Calculated properties

## NiPdSi2 [Pmc21], (110) face, sites: 1
RPA, on RPBE's structures results
E_ads^RPA(H2O): -0.40 eV
E_ads^RPA(NH3): -0.94 eV
RPA adsorption energy difference (H2O minus NH3): 0.54 eV

## Bi2O5Zr [Pnma]
the study of doping limits (r2SCAN, against HSE06's band edges) results
n-type Fermi-level pinning position below the conduction band edge: 0.91 eV
p-type doping limit above the VBM: 0.48 eV

## body-centered cubic La, (001) face
r2SCAN results
surface energy per unit area: 0.65 J/m^2

## 15R-SZn
r2SCAN results
D_calc: 4.13 g cm⁻³
signed distance to the hull of all other phases (positive above): -598 meV per atom
cohesion energy: 3.18 eV/atom
experiment: SZn (wurtzite, P63mc): density = 4.087 g/cm³ (298 K, artificial, 0.15% Fe total impurity); SZn (zinc blende, F-43m): cohesive energy = 609 kJ/mol, or 3.16 eV per atom

## Hf2N3Sr [P-3m1], (0001) face
r2SCAN results
vacuum work function: 3.27 eV

## N3TaZr [Ibca]
r2SCAN results
D_calc: 8.49 g cm⁻³
signed distance to the hull of all other phases (positive above): -20 meV per atom
cohesion energy: 7.14 eV/atom

## Ca3InO [Pm-3m], (110) surface
r2SCAN results
vacuum work function: 2.48 eV

## C2CoSc [P4/nmm], (111) face
r2SCAN results
remark: on (111), nearest to Co
dissociative chemisorption energy of NH3 with fragments on neighbouring sites at the r²SCAN level: -1.33 eV